Compound & Symmetry & System & Functional & Remark & Result \\
\hline
Bi2O2Se & I4/mmm & Nb substituting for Bi, 1 in 10 & PBEsol+DMFT & - & largest persistent d-electron local moment in the paramagnet 1.653 μB; largest equal-time local magnetic moment of any d shell 2.027 μB \\
Au15AgIn4 & P4/mmm & Sn substituting for In (site 2 of 2), 1 in 8 & DFT (PBEsol) & - & DOS within ~0.4 eV of E_F 0.325 states/eV per atom \\
Mg8Bi & I4/mmm & (100) facet, t_film = 9.7 Å & hybrid DFT (HSE06) & - & E_vac − E_F 3.5 eV \\
Zr8NO2 & P-3m1 & (10-10) facet, t_film = 5.8 Å & hybrid DFT (HSE06) & - & DOS within ~0.2 eV of E_F 0.790 states/eV per atom \\
SrAg2Te2 & I4/mmm & (100) facet, t_film = 6.3 Å & DFT (PBEsol) & - & E_vac − E_F 3.8 eV \\
LaAu2GaSn & P4/nmm & (100) facet, t_film = 9.1 Å & DFT (LDA) & - & DOS within ~0.2 eV of E_F 0.650 states/eV per atom \\
MgPtIn & I4mm & (100) surface, 5.2 Å film & BEEF-vdW & - & DOS within ~0.2 eV of E_F 0.406 states/eV per atom \\
Nb2TiSe6 & C2/m & two-dimensional crystal, 2L & HSE06+D3(BJ) & - & calculated band-gap energy 0.0 eV \\
Ca3Pt2Rh2Ge4 & Immm & neutral Ca vacancy (12-fold site), 33-atom cell, from the pure elements & hybrid DFT (HSE06) & doubtful: it includes the strain energy of another functional's geometry & formation energy 3.5 eV \\
WRh6Sn & P4/mmm & - & rev-vdW-DF2 & - & DOS within ~0.4 eV of E_F 0.695 states/eV per atom \\
CdZn3S2Se2 & Cm & (010) surface, 5.9 Å film & SOGGA & - & CBM depth below vacuum 3.8 eV \\
TaPt & Pmma & - & GAM & - & DOS within ~0.4 eV of E_F 0.599 states/eV per atom \\
Cd4HgSeTe4 & P1 & Zn substituting for Cd (site 4 of 4), 1 in 12 & hybrid DFT (HSE06) & - & calculated widest band gap in the vicinity of the Fermi level 1.067 eV; calculated energy gap between occupied and unoccupied states 1.067 eV \\
LaAuSn & F-43m & (110) surface, 12.2 Å film & TASK & - & E_vac − E_F 2.9 eV \\
TaSi2 & P3112 & As-for-Si substitution (AsSi), sublattice concentration 1/18 & DFT (PBEsol) & - & ΔE_sub 0.6 eV \\
Zn3Se2Te & I-4m2 & - & DFT (PBEsol) & without LO-TO splitting & maximum zone-center phonon frequency (no LO-TO splitting) 218 1/cm \\